DFT results

Within r2SCAN with HSE06 band edges, iron substituting for tellurium in AgAsTeO6 (space group P-31c) (chemical potential limit: equilibrium with host decomposition phases) (remark: further charges may be stable) is found to have an E_form (EF at midgap) of 1.58 eV. Within r2SCAN with HSE06 band edges, a zirconium self-interstitial in K2NiF4-type ZrBa2O4 (under the most favorable growth conditions for the defect) (remark: further charges may be stable) is found to have an E_form (EF at midgap) of -0.48 eV. Antimony substituting for tin in BaSnF6 (barium hexafluorostannate) (space group R-3) (under the most favorable growth conditions for the defect) was studied in r2SCAN with HSE06 band edges, where its E_form (EF at midgap) equals -0.84 eV. Within r2SCAN with HSE06 band edges, a potassium self-interstitial in KZrHP2O8 (space group P2/c) (under the most favorable growth conditions for the defect) (remark: further charges may be stable) is found to have an E_form (EF at midgap) of 0.61 eV. Within r2SCAN with HSE06 band edges, N on F's site in Mg2NF (space group I41/amd) (in the growth that favours it most) is found to have an E_form (EF at midgap) of 2.70 eV. A barium self-interstitial in BaZrO3 (barium zirconate) (space group R-3c) (under the most favorable growth conditions for the defect) was studied in r2SCAN with HSE06 band edges, where its E_form (EF at midgap) equals 4.10 eV. Within r2SCAN with HSE06 band edges, antisite oxygen on the fluorine sublattice in Al2SnB2O6F2 (space group I4_1/amd) (under the most favorable growth conditions for the defect) is found to have an E_form (EF at midgap) of 1.66 eV. Within r2SCAN with HSE06 band edges, chlorine substituting for oxygen in Ca2Ta2O7 (calcium pyrotantalate) (space group C2/m) (8j position, fractional coordinates 0.23, 0.16, 0.21, at the defect's most favourable allowed chemical potentials) is found to have an E_form (EF at midgap) of 0.53 eV. Within r2SCAN with HSE06 band edges, gadolinium substituting for yttrium in rhombohedral yttrium oxyfluoride (space group R-3m) (under the most favorable growth conditions for the defect) (remark: further charges may be stable) is found to have an E_form (EF at midgap) of 0.03 eV. Within r2SCAN with HSE06 band edges, aluminum substituting for germanium in In6PtGe2O9 (space group Fm-3m) (under the most favorable growth conditions for the defect) (remark: further charges may be stable) is found to have an E_form (EF at midgap) of 0.35 eV. Within r2SCAN with HSE06 band edges, chlorine substituting for oxygen in WLu2O6 (space group P2_12_12_1) (4a site at x = 0.18, y = 0.64, z = 0.82, growth conditions giving the lowest defect formation energy) (remark: further charges may be stable) is found to have an E_form (EF at midgap) of 0.18 eV. Within r2SCAN with HSE06 band edges, antisite tungsten on the lanthanum sublattice in triclinic W2La2O9 (most favourable growth environment for this defect, position 2i, (x, y, z) = (0.12, 0.41, 0.27)) is found to have an E_form (EF at midgap) of -0.69 eV. Gadolinium substituting for indium in In2BaO4 (space group P2_1/m) (2e (0.35, 0.25, 0.87), under optimal growth conditions for forming this defect) was studied in r2SCAN with HSE06 band edges, where its E_form (EF at midgap) equals 0.40 eV. F on O's site in BaWO4 (space group P21/c) (site 4e at 0.14 0.75 0.71, in the growth that favours it most) was studied in r2SCAN with HSE06 band edges (remark: further charges may be stable), where its E_form (EF at midgap) equals -0.41 eV. Within r2SCAN with HSE06 band edges, barium substituting for potassium in K2OHBr (space group P2_1/m) (2e (0.21, 0.25, 0.97), under optimal growth conditions for forming this defect) (remark: further charges may be stable) is found to have an E_form (EF at midgap) of -0.33 eV. Within r2SCAN with HSE06 band edges, lanthanum substituting for barium in MgBa4Si2N6 (space group Fddd) (Wyckoff site 16g, x = 0.12, y = 0.12, z = 0.29, growth conditions minimizing the defect's E_form) (remark: further charges may be stable) is found to have an E_form (EF at midgap) of -0.28 eV.